First-principles data

| compound | space group | case | theory | remark | result |
|---|---|---|---|---|---|
| cubic Y₂O₃ | Ia3̄, #206 | F_O–F_O complex, charge +1, spin 1/2, about C1 symmetry, nucleus: O with 4 Y at 2.21 to 2.30 Å, 4.66 Å from the atom with the most spin | HSE06 hybrid DFT | this charge is never the stable one; the sign means little, as η is near 1 | ¹⁷O NQCC 1.05 MHz; quadrupole asymmetry parameter 0.90 |
| ferroelectric orthorhombic HfO₂ | - | Zr_Hf–C_O complex, charge -1, spin 1/2, on the O site with 4 Hf at a mean 2.18 Å, about C1 symmetry, nucleus: O with 3 Hf at 2.08 to 2.12 Å, 4.26 Å from the atom with the most spin | r2SCAN on HSE06 geometries | this charge is never the stable one; the electron may be partly the host's own | ¹⁷O NQCC 1.73 MHz; Voronoi spin population of the atom 0.018 electrons |
| α-Al2O3 | R-3c | interstitial Ta, charge 0, spin 1/2, about C1 symmetry, nucleus: O with 3 Al at 1.81 to 1.93 Å and 1 Ta at 2.18 Å, 2.18 Å from the atom with the most spin | HSE06 hybrid DFT | the sign means little, as η is near 1 | ¹⁷O NQCC -1.40 MHz; quadrupole asymmetry parameter 0.99 |
| m-ZrO₂ | - | Ta_Zr–C_O complex, charge 0, spin 1/2, on the O site with 4 Zr at a mean 2.21 Å, about C1 symmetry, nucleus: O with 3 Zr at 2.15 to 2.28 Å and 1 Ta at 2.21 Å, 2.54 Å from the atom with the most spin | r2SCAN on HSE06 geometries | this charge is never the stable one | ¹⁷O NQCC -1.56 MHz; Voronoi spin population of the atom 0.058 electrons |
| 4H-SiC | - | O_C–Al_Si complex, 4H polytype, charge 0, spin 1/2, on the hexagonal site of C and the quasi-cubic site of Si, about C1 symmetry, nucleus: O with 2 Si at 1.77 to 1.78 Å and 1 Al at 1.94 Å, part of the defect, 2.58 Å from the atom with the most spin | r2SCAN on HSE06 geometries | - | ¹⁷O NQCC 4.74 MHz; Voronoi spin population of the atom 0.104 electrons |
| alpha-quartz SiO₂ | - | Cd_Si, charge -1, spin 1/2, about C1 symmetry, nucleus: O with 1 Si at 1.57 Å and 1 Cd at 2.05 Å, 2.97 Å from the atom with the most spin | HSE06 hybrid DFT | the sign means little, as η is near 1 | ¹⁷O NQCC 2.87 MHz; quadrupole asymmetry parameter 0.96 |
| monoclinic Ga₂O₃ | - | Zr_Ga–Li_Ga complex, charge 0, spin 1/2, on the Ga site with 4 O at a mean 1.84 Å and the Ga site with 6 O at a mean 2.00 Å, about C1 symmetry, nucleus: O with 2 Ga at 1.89 to 2.00 Å and 1 Li at 1.94 Å, with the most spin | r2SCAN on HSE06 geometries | - | ¹⁷O NQCC -10.7 MHz; Voronoi spin population of the atom 0.745 electrons |
| MgO | Fm-3m | Na on Mg's site next to a vacancy of Mg, charge 0, spin 3/2, about Cs symmetry, nucleus: O with 4 Mg at 2.02 to 2.17 Å and 1 Na at 2.25 Å, with the most spin, mean of 2 alike | r2SCAN on HSE06 geometries | - | ¹⁷O NQCC -12.6 MHz; Voronoi spin population of the atom 0.685 electrons |
| HfZrO4 | Pc | N on O's site next to Ta on Hf's site, polar orthorhombic phase, Hf and Zr in alternate (001) planes, charge -1, spin 1/2, on the O site with 2 Hf and 2 Zr at a mean 2.19 Å, about C1 symmetry, nucleus: O with 1 Ta at 2.07 Å, 1 Zr at 2.13 Å and 1 Hf at 2.15 Å, 2.07 Å from the atom with the most spin | r2SCAN on HSE06 geometries | - | ¹⁷O NQCC 2.21 MHz; Voronoi spin population of the atom 0.030 electrons |
| rutile TiO₂ | P4₂/mnm, #136 | V_O–Mg_Ti complex, charge +1, spin 1/2, about C1 symmetry, nucleus: O with 2 Ti at 1.99 to 2.24 Å and 1 Mg at 2.00 Å, with the most spin | r2SCAN on HSE06 geometries | this charge is never the stable one | ¹⁷O NQCC -11.9 MHz; Voronoi spin population of the atom 0.775 electrons |
| ZrSiO₄ | I4₁/amd, #141 | La_Zr, charge +1, spin 1, about C1 symmetry, nucleus: O with 1 Si at 1.60 Å, 1 Zr at 2.14 Å and 1 La at 2.44 Å, 2.43 Å from the atom with the most spin | r2SCAN on HSE06 geometries | the defect's images may have set the spin's place | ¹⁷O NQCC 3.39 MHz; Voronoi spin population of the atom 0.101 electrons |
| hexagonal La2O3 | P-3m1 | Sn on La's site, charge -2, spin 1/2, about C1 symmetry, nucleus: O with 4 La at 2.34 to 2.58 Å, 3.46 Å from the atom with the most spin | r2SCAN on HSE06 geometries | this charge is never the stable one | ¹⁷O NQCC -1.15 MHz; Voronoi spin population of the atom 0.055 electrons |
| rutile GeO₂ | - | Hg_Ge, charge +1, spin 1/2, about D2h symmetry, nucleus: O with 2 Ge at 1.87 to 1.94 Å and 1 Hg at 2.00 Å, 2.0 Å from the atom with the most spin, mean of 4 alike | r2SCAN on HSE06 geometries | - | ¹⁷O NQCC 11.0 MHz; Voronoi spin population of the atom 0.047 electrons |
| ZnO | - | S_O–Ag_Zn complex, charge 0, spin 1/2, about C3v symmetry, nucleus: O with 4 Zn at 2.01 to 2.02 Å, 2.67 Å from the atom with the most spin | r2SCAN on HSE06 geometries | - | ¹⁷O NQCC -0.61 MHz; Voronoi spin population of the atom 0.032 electrons |
| bixbyite In2O3 | Ia-3 | Al on In's site next to Mg on In's site, charge 0, spin 1/2, on the In site with 6 O at a mean 2.18 Å and the In site with 6 O at a mean 2.19 Å, about C1 symmetry, nucleus: O with 1 Al at 1.97 Å and 2 In at 2.26 to 2.35 Å, with the most spin | r2SCAN on HSE06 geometries | a lower, rearranged state exists | ¹⁷O NQCC -10.4 MHz; Voronoi spin population of the atom 0.670 electrons |